Simulation summary

Within HSE06 hybrid DFT, orthorhombic LaYO3 [Pnma] is found to have a calculated max. energy gap near EF of 6.343 eV and a calculated energy of the lowest unoccupied state relative to the highest occupied state of 6.343 eV.

Within CAM-B3LYP, substitutional cobalt on the arsenic site (Co_As) (6-fold site) in α-As2Te3 [C2/m, #12] (1 in every 12 substituted) is found to have a calculated max. energy gap near EF of 3.595 eV and a calculated energy of the lowest unoccupied state relative to the highest occupied state of 3.595 eV. Experiment gives undoped As2Te3 (C2/m) a band gap of 1.0 eV (298 K).